DFT results

| Crystal | Symmetry | System | Theory | Remark | Result | observed |
|---|---|---|---|---|---|---|
| RbCl | Pm-3m | (110) surface, 11.0 Å film | PBE+D3(BJ) | - | ionisation energy 5.47 eV | - |
| PdNiGe | P4/nmm | neutral Ge vacancy, 24-atom cell | PBEsol | - | density of electronic states g(E) within roughly 0.4 eV on either side of the Fermi level 0.408 states/eV per atom | - |
| CsI₃ | Pnma, No. 62 | (001) surface plane, 15.7 Å slab | PBE | - | surface energy γ 0.06 J/m² | - |
| CuAg3O2 | R-3m | - | r2SCAN | - | average volume per atom 16.6 A^3/atom | - |
| MgCdZn₂O₄ | Cm, No. 8 | - | PBE+D3+U | doubtful | m_h* (harmonic average over directions) 0.748 m_0 | - |
| InGa3B2P6 | C2 | - | MACE-MPA-0 (machine-learned potential) | - | incompressibility 79 GPa | - |
| zinc-blende GaSb | - | (110) surface plane, 10.8 Å slab | LAK | - | ionisation energy 4.62 eV | ionisation energy = 4.76 eV (single crystal, (110) face, photoelectric threshold) |
| AlGa₇P₇Sb | Cm, No. 8 | - | HSE06@PBE | - | calculated energy gap 0.99 eV | - |
| Ce₂Al₂GeSi | Imm2, No. 44 | - | PET-OMat-S (machine-learned potential) | - | formation energy from the elements -0.59 eV per atom | - |
| Pb3Se2Te | P21/m | (010) surface, 4.4 Å film | r2SCAN | - | ionisation energy 4.94 eV | - |
| Sn3ZnO4 | P-1 | neutral Sn vacancy (site 2 of 3), 32-atom cell, from the pure elements | MACE-MPA-0+D3(BJ) (machine-learned potential) | doubtful: it relaxed to a cell whose proportions differ from the given one's by over 8% | formation energy 2.34 eV | - |
| Bi₂O₂S | I4/mmm, No. 139 | - | HSE03 | - | calculated smallest direct gap 2.163 eV | - |
| rock-salt TiN | - | neutral Ti vacancy defect, in the nitrogen-rich limit, using a cell of 32 atoms | PBE | - | formation energy -0.07 eV | - |
| Al₂CTe | R3m, No. 160 | (112̄0) surface plane, 3.6 Å slab | LDA | - | ionisation energy 5.23 eV | - |
| Na₃Li₃Cl₄I₂ | P2/m, No. 10 | - | PBEsol | - | a-axis length 6.931 Å; unit-cell parameter b 3.996 Å; length of lattice vector c 9.692 Å | - |
| CdHgZn₂Se₄ | Pm, No. 6 | - | PBEsol | - | incompressibility 56 GPa | - |
| CdHgSTe | R3m, No. 160 | (112̄0) surface plane, 8.9 Å slab | PBEsol | doubtful: it includes the strain energy of another functional's geometry | surface energy γ 0.18 J/m² | - |
| Si₂N₂O | Cmc2₁, No. 36 | (010) surface plane, 5.5 Å slab | PBEsol | - | electron affinity χ 3.21 eV | - |
| BaCaZr₂O₆ | I4̄2m, No. 121 | - | PBEsol | - | electron effective mass m* 0.99 m_0 | - |
| InTe | I4/mmm | P substituting for Te, under +1% of biaxial strain in the (001) plane, 25% P | LDA | - | a-axis length 4.341 Å; length of lattice vector c 5.775 Å; mean dopant-site bond length (CN = 6) 2.942 Å; per-atom volume change ΔV/V_0 -4.910 % | - |
| SnSi3 | P-4m2 | - | PBEsol | - | calculated highest occupied to lowest unoccupied eigenvalue gap 0.091 eV | - |
| IrTe₂ | C2/m, No. 12 | substitutional Al impurity at the Ir site, biaxial ε_∥ = +0.75% on (112̄0), 25% Al | PBE+D3(BJ) | - | a-axis length 6.874 Å; unit-cell parameter b 3.975 Å; length of lattice vector c 5.330 Å; mean dopant-site bond length (CN = 6) 2.760 Å; per-atom volume change ΔV/V_0 1.592 % | - |
| MgCdZn₂S₄ | Cm, No. 8 | (010) surface plane, 3.9 Å slab | r2SCAN | - | ionisation energy 6.58 eV | - |
| Zr₂S₂TeSe | - | 2D form | PBEsol | - | calculated energy gap 0.00 eV | - |